Simulation summary

## gas-phase reaction Al(CH3CH(CH2)CH3)3 → AlH(CH3CH(CH2)CH3)2 + CH3C(CH2)CH3
PBE0-D3(BJ) results
remark: the same calculation in ωB97M-V missed its lab check
reaction enthalpy at 298 K: 115.3 kJ/mol
reaction entropy at 298 K and 1 bar: 184 J/(mol K)

## gas-phase reaction Si(CH3)3(OCH3) + Si(NH2)4 → Si(CH3)3(NH2) + Si(NH2)3(OCH3), second reactant: a molecular model of an amino group; surface modeled: silicon nitride
PBE0-D3(BJ)//ωB97X-D3(BJ) results
remark: not checked against measurements
reaction enthalpy at 298 K: 2.8 kJ/mol

## gas-phase reaction SiMe3(OEt) + HF → SiMe2F(OEt) + CH4
ωB97M-V//PBE0-D3(BJ) results
reaction enthalpy at 298 K: -160.2 kJ/mol
Gibbs energy of reaction at 298 K and 1 bar: -161 kJ/mol
Gibbs energy of reaction at 500 K and 1 bar: -160 kJ/mol
Gibbs energy of reaction at 700 K and 1 bar: -159 kJ/mol

## gas-phase reaction Hf(NEtMe)(OMe)3 → HfH(OMe)3 + MeN=CHMe
ωB97M(2)//PBE0-D3(BJ) results
remark: not checked against measurements
reaction enthalpy at 298 K: 169.3 kJ/mol

## gas-phase reaction Al(CH3CH(CH2)CH3)2(EtCp) → AlH(CH3CH(CH2)CH3)(EtCp) + CH3C(CH2)CH3
r2SCAN+rVV10//PBE0-D3(BJ) results
remark: the same calculation in ωB97M-V missed its lab check
reaction enthalpy at 298 K: 102.5 kJ/mol

## gas-phase reaction GaH2(OiPr) → GaH2(OH) + propene
ωB97M-V//PBE0-D3(BJ) results
remark: not checked against measurements
reaction enthalpy at 298 K: 58.3 kJ/mol
Gibbs energy of reaction at 298 K and 1 bar: 8 kJ/mol
Gibbs energy of reaction at 500 K and 1 bar: -27 kJ/mol
Gibbs energy of reaction at 700 K and 1 bar: -62 kJ/mol

## gas-phase reaction cyclo[CH(CH3)CH2CH2CH2CH2] → cyclo[CH2CH2CH2CH2CH] + CH3
PBE0-D3(BJ) results
reaction enthalpy at 298 K: 346.5 kJ/mol
reaction entropy at 298 K and 1 bar: 168 J/(mol K)

## gas-phase reaction MoH2(EtCp)2 → Mo(EtCp)2 + H2
RPBE//PBE0-D3(BJ) results
remark: not checked against measurements
reaction enthalpy at 298 K: 92.6 kJ/mol

## gas-phase reaction SiCl3F → SiCl2F + Cl
CCSD(T)//PBE0-D3(BJ) results
reaction enthalpy at 298 K: 465.7 kJ/mol

## exchange reaction InF3(g) + Al(CH3)2Cl(g) → InClF2(g) + Al(CH3)2F(g)
r2SCAN-D4//ωB97X-D3(BJ) results
remark: not checked against measurements
reaction enthalpy at 298 K: -82.0 kJ/mol

## reaction of ScCl3 with H2O2 to form Sc(OOH)Cl2 and HCl in the gas phase
PW6B95-D3(BJ)//ωB97X-D3(BJ) results
remark: the same calculation in ωB97M-V missed its lab check on transition metals' reaction enthalpies
reaction enthalpy at 298 K: -14.6 kJ/mol

## gas-phase reaction Fe(iPr-amd)2 + H2O → Fe(OH)(iPr-amd) + HiPr-amd, iPr-amd: N,N'-diisopropylacetamidinato
r2SCAN-D4//PBE0-D3(BJ) results
remark: not checked against measurements
reaction enthalpy at 298 K: 41.0 kJ/mol

## reaction of ScCl3 with HI to form ScCl2I and HCl in the gas phase
ωB97M-V//ωB97X-D3(BJ) results
remark: this method missed its lab check on transition metals' reaction enthalpies
reaction enthalpy at 298 K: 13.4 kJ/mol
Gibbs energy of reaction at 100 °C and 1 bar: 11.3 kJ/mol
Gibbs energy of reaction at 200 °C and 1 bar: 11.0 kJ/mol
Gibbs energy of reaction at 300 °C and 1 bar: 10.6 kJ/mol
Gibbs energy of reaction at 400 °C and 1 bar: 10.3 kJ/mol

## the gas-phase reaction Ga(NHMe)3 → GaH(NHMe)2 + HN=CH2
r2SCAN-D4//PBE0-D3(BJ) results
remark: not checked against measurements
reaction enthalpy at 298 K: 125.0 kJ/mol

## gas-phase reaction between SiHCl3 and atomic H yielding SiCl3 and H2 by abstraction
r2SCAN-D4//ωB97X-D3(BJ) results
reaction enthalpy at 298 K: -63.9 kJ/mol

## gas-phase reaction InCl2(OMe) → InHCl2 + HCHO
PBE0-D3(BJ) results
remark: not checked against measurements
reaction enthalpy at 298 K: 98.5 kJ/mol
reaction entropy at 298 K and 1 bar: 142 J/(mol K)